Calculated properties

Task: estimate the DFT-LDA result for a parallel bilayer of BN midway between Ab Bc and Ab Ca stacking (under 8 GPa of vertical compressive stress, atomic planes lettered upward, capitals mark anions) (remark: not checked against measurements).
Answer: energy (enthalpy) relative to Ab Bc stacking 14.93 meV per unit cell and interlayer spacing between the facing atomic planes 2.873 Å